Simulation summary

An added N atom (bonded to 3 Si at 1.78 to 1.79 Å; 2.5 Å into the 4H-SiC from the interface) at N on C's site with added H (charge 0; 2.1 Å into the 4H-SiC from the interface) in a stack of SiO2 on 4H-SiC(11-20) was studied in DFT-HSE06 (remark: one small model of the interface), where its q_IAO(N) in the ground state equals -1.05 e. Ga on Be's site in wurtzite BeO (space group P63mc) (charge -1, no free-carrier scattering, 1e20 defects/cm³, averaged over directions) was studied in r2SCAN + T-matrix and Boltzmann transport (remark: this method missed its lab check on dopants that give free carriers; the defect's scattering is probably a little low), where its reduction in lattice thermal conductivity at 300 K equals 69 % and its 300 K thermal resistivity rise due to defects equals 6.4 m K/kW. Within rev-vdW-DF2, the band of the C-H stretch of CH3 bonded to three Mo (the 2nd highest in wavenumber of 3 such; one mode per cell) at the reacting site after the step InMe3 → InMe2* + Me* on bare molybdenum (110) substrate (lateral cell size 1.1 nm²) (remark: such values missed their lab check in r2SCAN+rVV10; the product may have lower forms) is found to have a harmonic vibrational frequency of 2679 cm^-1. Within r2SCAN+rVV10 on r2SCAN geometries, cleavage through a sheet of Sn on Ge sites in the (111) plane of cubic Ge (space group Fd-3m) (1 Sn per 4 primitive in-plane unit cells (planar density 1.79 × 10¹⁴ cm⁻²), electrically neutral cell, fracture plane between layers initially 2.46 Å apart) (remark: not checked against measurements) is found to have a change in rigid work of separation per Sn atom relative to the pure crystal of -0.20 eV, a critical stress σc for rigid cleavage, estimated at the r²SCAN peak-stress opening of 17.2 GPa and a relative shift of the maximum traction from the pure-crystal value, estimated at the opening of maximum traction in r2SCAN of -1.5 %. Within DFT-r2SCAN, an O atom (bonded to 3 In and 1 Zn; 3.92 Å from the defect) at interstitial H (charge -1; as a hydroxyl; nearest metals In at 2.4 Å, In at 2.7 Å, In at 2.7 Å, In at 3.3 Å and In at 3.4 Å) in amorphous ternary oxide containing indium and zinc in a mole ratio of 2 to 1 (remark: not checked against measurements; a learned potential made the glass; it may ionize in a larger cell; metals trap two of the electrons, and in HSE06 such forms are almost never as stable as charge +1; without the cell's charged background, about 0.2 eV higher per unit of positive charge; with the core hole its sign may differ) is found to have an O 1s binding energy shift in the initial-state approximation, relative to the O mean in the pristine film of 0.23 eV and an O 1s BE shift (initial state only, same atom, defective minus pristine) of 0.20 eV. an Al vacancy near the interface of pseudomorphic Al0.25Ga0.75N on GaN(0001) (1.0 Å into the Al0.25Ga0.75N from interface 2, the N face, (000-1), of GaN against Al0.25Ga0.75N, at a site bonded to 4 N) was studied in DFT-HSE06 (remark: one site in one model; the defect moves or rebonds away from this site; this method missed its lab check; includes rebonding), where its defect level above the GaN VBM for a change of charge from +4 to +3 with atoms frozen in the initial-state geometry equals 1.21 eV, its E_relax after vertical transition (+4 → +3) equals 1.18 eV, its defect level above the GaN VBM for a change of charge from +3 to +4 with atoms frozen in the initial-state geometry equals -0.48 eV, its E_relax after vertical transition (+3 → +4) equals 0.51 eV and its ΔQ (+4/+3) equals 6.3 amu^½ Å. Within harmonic transition-state theory on r2SCAN+rVV10//rev-vdW-DF2, CH3CH(CH3)OH* dissociation into CH3C(CH3)OH* + H* on the Rh(111) surface at an acac coverage of 1.9 nm⁻² (1.57 nm² cell, acac: acetylacetonate) (remark: the same calculation in rev-vdW-DF2 missed its lab check on clean surfaces' barriers; the barrier may be too high, as the path starts above the reactants' lowest state; any barrier to entering the layer is left out; the slab's lower magnetic state isn't used; may be too fast, as any rise to the separated fragments isn't counted) is found to have a log10(sr) at 300 °C, with sr the reactive sticking coefficient without blocking by the layer of -2.3. O trapped at a vacancy of Nb in NbC (space group Fm-3m) was studied in r2SCAN+rVV10 on rescaled r2SCAN geometries (remark: not checked against measurements), where its base-10 logarithm of the number of vacancies per host atom needed to bind half of the oxygen atoms at 100 °C equals -51.7, its base-10 logarithm of the number of vacancies per host atom needed to bind half of the oxygen atoms at 400 °C equals -28.7 and its base-10 logarithm of the number of vacancies per host atom needed to bind half of the oxygen atoms at 800 °C equals -18.0. B-Y codoped zincblende AlN with 8.33% and 8.33% of the cations replaced, respectively (0 GPa, Al40B4Y4N48 quasirandom supercell, single configuration) was studied in r2SCAN+rVV10, where its effective coordination number of nitrogen equals 3.6 and its average bond distance of N to its bonded neighbors equals 1.864 angstrom. The band of the bend of CH bonded to two C and Ru (the 4th highest in wavenumber of 4 such; 5 modes per cell) at the reacting site after the step N-H* + RuCp2 → N-Ru(C5H5)* + CpH on β-Si3N4(0001) with 6.0 NH2 and 6.0 NH per nm² (1.5 nm² cell) was studied in HSE06-D3(BJ) (remark: such values missed their lab check in r2SCAN+rVV10; the product may have lower forms), where its ω_harm (intensity-weighted mean) equals 873 cm^-1. Within LAK with a full core hole on r2SCAN geometries, an O atom (neighbours Ga at 1.82 Å (which has 4 O), In at 2.07 Å (6 O), In at 2.19 Å (5 O)) in amorphous ternary oxide containing indium and gallium in a mole ratio of 2 to 1 (quenched sample #4, defects: none, rearranged to lower energy, broadening: 1 eV, energy calibration: measured ZnO peak) (remark: not checked against measurements; a learned potential made the glass) is found to have an O K-edge absorption intensity at the top of peak 1 of 4 (as a cross section) of 1.22 Mb, a peak absorption cross section at the oxygen K edge (2nd peak out of 4) of 0.70 Mb, an O K-edge NEXAFS cross section at the 3rd of 4 maxima of 0.69 Mb and an absolute height of the 4th of 4 oxygen K-edge XAS peaks of 0.44 Mb. The F–H complex (F_O–H_i) in ordered Hf0.5Zr0.5O2 (space group Pc) (O site, CN = 1 Hf + 2 Zr, ⟨d⟩ = 2.11 Å, M = 1 μB (q = +1) and 0 μB (q = 0), metastable geometry for q = 0) was studied in HISS (remark: one charge is never the lowest (negative U); the host also self-traps holes; such values missed their lab check), where its vertical transition energy for radiative hole capture, initial charge state 0 equals 4.53 eV. A W interstitial in galena (PbS) (space group Fm-3m) (each chemical potential set to the energy per atom of the pure element) was studied in r2SCAN+rVV10 with HSE06 band edges (remark: a lower state may be missing; not checked against measurements), where its formation energy for EF in the middle of the band gap equals 3.40 eV and its most stable charge state with the Fermi level at midgap equals 4 e. A free-standing 0.42 nm thick (110) film of Al3Zr (space group I4/mmm) (D023 structure, 3 atomic layers, both faces Al-terminated) was studied in PBEsol on rescaled r2SCAN geometries (remark: not checked against measurements; partly reconstructed from the ideal cut), where its E − E_bulk per atom (0 K, μ of excess atoms set to that of metallic Al) equals 0.717 eV/atom and its surface energy per nominal area at 0 K (excess atoms referenced to Al metal) equals 1.42 J/m2. Si3Ge (P-4m2) doped to a level of 3.8×10²⁰/cm³ by replacing 1.04% of its Si with P (ordered alloy, periodic array of neutral dopants, site next to 4 Si, undoped r2SCAN lattice, site symmetry -42m, no SOC) was studied in TASK on r2SCAN geometries (remark: the same calculation in HSE06 missed its lab check; another form is close in energy, and other methods may prefer it), where its optical effective mass along the c axis (undoped host, rigid bands, same electron concentration) equals 0.345 m_0 and its in-plane (⊥ c) electron optical mass for the rigid-band host at equal carrier concentration equals 0.496 m_0. One impact of a neutral 75 eV Ar atom on adsorbate-free W(110) (normally incident on a substrate at 0 K, aimed 0.1 Å off the center of the widest hollow among the outermost atoms, along a line 1.57 and 1.73 Å from two top-layer tungsten atoms, depths from the outermost substrate atom, negative on the vacuum side) was studied in r2SCAN molecular dynamics (remark: one trajectory, not a mean), where its increase in potential energy at t = 319.7 fs equals 32.58 eV, its increase in potential energy at t = 362.1 fs equals 33.85 eV and its increase in potential energy at t = 698.9 fs equals 22.15 eV.